Calculated properties

transition-state theory on ωB97M-V//r2SCAN+rVV10 (no better than guessing on published processes) run on amorphous MoO3 slab model of molybdenum native oxide with 4.1 OH/nm² compared to an amorphous SiO2 slab with 4.1 OH/nm², initial uptake of MoOF4 with no inhibitor, precursor gas at 10 Pa (remark: r2SCAN+rVV10 missed its lab check on sticking probabilities; first steps on ideal surfaces, not a film's selectivity; one patch of a glass that a learned potential made; the slab has a lower form; this approach missed its lab check on selectivity; uptake on oxidised Mo is rough) finished: log₁₀ of the uptake-rate ratio of oxidized Mo to SiO2 at 250 °C = -4.3, log₁₀ of the uptake-rate ratio of oxidized Mo to SiO2 at 400 °C = -2.7, log₁₀ of the uptake-rate ratio of oxidized Mo to SiO2 at 550 °C = -1.8